{"compound": "hexagonal GaAuTi4C2", "space_group": "P-6m2, hexagonal", "method": "r2SCAN+rVV10", "density of states N(E) averaged over approximately EF ± 0.4 eV [states/eV per atom]": 0.532}
{"compound": "ScHfSb", "space_group": "P4/nmm", "method": "N12", "density of states N(E) averaged over approximately EF ± 0.4 eV [states/eV per atom]": 0.799}
{"compound": "tetragonal ordered Hf2In0.5Ga0.5", "space_group": "P4/mcc, tetragonal", "system": "neutral vacancy on the indium sublattice (V_In), supercell of 24 atoms", "method": "DFT-r2SCAN", "density of states N(E) averaged over approximately EF ± 0.4 eV [states/eV per atom]": 0.877}
{"compound": "MAX-phase GaV2C", "method": "DFT-HSE06", "density of states N(E) averaged over approximately EF ± 0.4 eV [states/eV per atom]": 0.404}
{"compound": "Co2PtNi2Al3", "space_group": "Cmmm", "method": "DFT-HSE06", "density of states N(E) averaged over approximately EF ± 0.4 eV [states/eV per atom]": 0.372}
{"compound": "orthorhombic AgAu3", "space_group": "Cmmm, orthorhombic", "system": "lithium on the silver site (Li_Ag), on 1 of 8 sublattice sites", "method": "DFT-HSE06", "density of states N(E) averaged over approximately EF ± 0.4 eV [states/eV per atom]": 0.229}
{"compound": "orthorhombic In2Pd5Ge", "space_group": "Pbam, orthorhombic", "system": "zinc on the indium site (Zn_In), on 1 of 8 sublattice sites", "method": "DFT-HSE06", "density of states N(E) averaged over approximately EF ± 0.4 eV [states/eV per atom]": 0.288}
{"compound": "cubic ordered Ba0.75Sr0.25Au", "space_group": "Im-3m, cubic", "system": "neutral strontium-on-barium antisite defect (Sr_Ba), supercell of 32 atoms", "method": "HSEsol", "density of states N(E) averaged over approximately EF ± 0.4 eV [states/eV per atom]": 0.658}
{"compound": "trigonal Pt3Zr2Se10", "space_group": "P-3m1, trigonal", "system": "arsenic on the selenium site (As_Se) (site 4 of 5), on 1 of 30 sublattice sites", "method": "GFN1-xTB (tight binding)", "remark": "doubtful: it relaxed to a cell whose proportions differ from the given one's by over 8%", "density of states N(E) averaged over approximately EF ± 0.4 eV [states/eV per atom]": 0.766}
{"compound": "Mg2YAg", "space_group": "Cmcm", "method": "DFT (LDA)", "density of states N(E) averaged over approximately EF ± 0.4 eV [states/eV per atom]": 0.627}
{"compound": "hexagonal CuYSi", "space_group": "P6_3/mmc, hexagonal", "system": "germanium on the silicon site (Ge_Si), on 1 of 8 sublattice sites", "method": "DFT-r2SCAN", "density of states N(E) averaged over approximately EF ± 0.4 eV [states/eV per atom]": 0.408}
{"compound": "LaIrNi2", "space_group": "R3m", "method": "DFT-r2SCAN", "density of states N(E) averaged over approximately EF ± 0.4 eV [states/eV per atom]": 0.713}
{"compound": "tetragonal Ta2Se", "space_group": "P4/nmm, tetragonal", "system": "zinc on the tantalum site (Zn_Ta) (14-fold site), on 1 of 16 sublattice sites", "method": "r2SCAN+D3(BJ)", "density of states N(E) averaged over approximately EF ± 0.4 eV [states/eV per atom]": 0.512}
{"compound": "CrFe2AlC", "space_group": "P4/mmm", "system": "Co substituting for Fe, 1 in 12", "method": "DFT-HSE06", "remark": "doubtful: the cell isn't fully relaxed", "density of states N(E) averaged over approximately EF ± 0.4 eV [states/eV per atom]": 0.285, "degree of spin polarisation around EF [%]": -8.57, "total spin moment per cell [μ_B]": 42.22, "maximum local spin moment [μ_B]": 2.845}
{"compound": "IrO2", "space_group": "Pa-3", "system": "Cd substituting for Ir, 25% Cd", "method": "HISS", "density of states N(E) averaged over approximately EF ± 0.4 eV [states/eV per atom]": 0.168}
{"compound": "ZrTiPd", "space_group": "I4mm", "system": "Sc substituting for Ti, 1 in 9", "method": "r2SCAN-L", "density of states N(E) averaged over approximately EF ± 0.4 eV [states/eV per atom]": 0.816}
{"compound": "tetragonal PtCoMn6", "space_group": "P4/mmm, tetragonal", "method": "DFT-r2SCAN", "density of states N(E) averaged over approximately EF ± 0.4 eV [states/eV per atom]": 1.265, "degree of spin polarisation around EF [%]": 19.33, "maximum local spin moment [μ_B]": 3.021}
{"compound": "orthorhombic IrWHf2O8", "space_group": "Cmm2, orthorhombic", "system": "neutral vacancy on the hafnium sublattice (V_Hf) (site 2 of 2), supercell of 24 atoms", "method": "DFT-PBEsol", "density of states N(E) averaged over approximately EF ± 0.4 eV [states/eV per atom]": 0.409}
{"compound": "h-gallium telluride", "system": "iron on the gallium site (Fe_Ga), on 1 of 16 sublattice sites", "method": "r2SCAN+D3(BJ)", "density of states N(E) averaged over approximately EF ± 0.4 eV [states/eV per atom]": 0.124, "degree of spin polarisation around EF [%]": -44.17, "total spin moment per cell [μ_B]": 4.567, "maximum local spin moment [μ_B]": 3.474}
{"compound": "orthorhombic In4B4P2Sb3As3", "space_group": "Fmm2, orthorhombic", "method": "DFT-PBEsol", "density of states N(E) averaged over approximately EF ± 0.4 eV [states/eV per atom]": 0.108, "mixing enthalpy with respect to P-4m2 In2B2PSb3 and P-4m2 In2B2PAs3 [meV/atom]": -3.929}
{"compound": "tetragonal yttrium dicarbide", "space_group": "I4/mmm, tetragonal", "system": "tantalum on the yttrium site (Ta_Y), on 1 of 8 sublattice sites", "method": "DFT-PBEsol", "density of states N(E) averaged over approximately EF ± 0.4 eV [states/eV per atom]": 0.256}
{"compound": "TiMo11", "space_group": "C2/m", "method": "DFT-PBEsol", "density of states N(E) averaged over approximately EF ± 0.4 eV [states/eV per atom]": 0.567}
{"compound": "Ti6InBi", "space_group": "Amm2", "system": "neutral Ti vacancy (site 3 of 4), 32-atom cell", "method": "HISS", "density of states N(E) averaged over approximately EF ± 0.4 eV [states/eV per atom]": 0.716}
{"compound": "Ni3Co4Ru", "space_group": "P4/mmm", "method": "SOGGA", "density of states N(E) averaged over approximately EF ± 0.4 eV [states/eV per atom]": 1.428, "degree of spin polarisation around EF [%]": -32.01, "maximum local spin moment [μ_B]": 1.348}
{"compound": "trigonal Ga2Mo3TiC2", "space_group": "P3m1, trigonal", "system": "manganese on the molybdenum site (Mn_Mo) (site 2 of 3), on 1 of 12 sublattice sites", "method": "DFT-PBEsol", "density of states N(E) averaged over approximately EF ± 0.4 eV [states/eV per atom]": 0.488, "degree of spin polarisation around EF [%]": -1.69, "total spin moment per cell [μ_B]": 2.803, "maximum local spin moment [μ_B]": 2.236}
{"compound": "rhombohedral Ga8InAg6", "space_group": "R-3, rhombohedral", "system": "neutral vacancy on the gallium sublattice (V_Ga) (9-fold site), supercell of 30 atoms", "method": "r2SCAN+D3(BJ)", "density of states N(E) averaged over approximately EF ± 0.4 eV [states/eV per atom]": 0.287}
{"compound": "tetragonal Sn3CuRh4La2", "space_group": "P-4m2, tetragonal", "method": "HSEsol", "density of states N(E) averaged over approximately EF ± 0.4 eV [states/eV per atom]": 0.461}
{"compound": "AlB2-type MgB2", "space_group": "P6/mmm", "system": "Zr substituting for Mg, 4.17% Zr", "method": "N12", "density of states N(E) averaged over approximately EF ± 0.4 eV [states/eV per atom]": 0.212}
{"compound": "tetragonal PtIrScMg", "space_group": "P4mm, tetragonal", "method": "TM", "density of states N(E) averaged over approximately EF ± 0.4 eV [states/eV per atom]": 0.258}
{"compound": "cubic perovskite BaNbO3", "space_group": "Pm-3m", "method": "DFT-r2SCAN", "density of states N(E) averaged over approximately EF ± 0.4 eV [states/eV per atom]": 0.253}
{"compound": "orthorhombic ZrMn2CSi", "space_group": "Cmcm, orthorhombic", "method": "rev-vdW-DF2", "density of states N(E) averaged over approximately EF ± 0.4 eV [states/eV per atom]": 0.713, "degree of spin polarisation around EF [%]": -4.17, "maximum local spin moment [μ_B]": 0.935}
{"compound": "cubic perovskite strontium ferrate(IV)", "space_group": "Pm-3m, cubic", "system": "rhodium on the iron site (Rh_Fe), Rh doping level: 25%", "method": "OFR2", "density of states N(E) averaged over approximately EF ± 0.4 eV [states/eV per atom]": 0.355, "degree of spin polarisation around EF [%]": 5.49, "total spin moment per cell [μ_B]": 11.44, "maximum local spin moment [μ_B]": 2.775}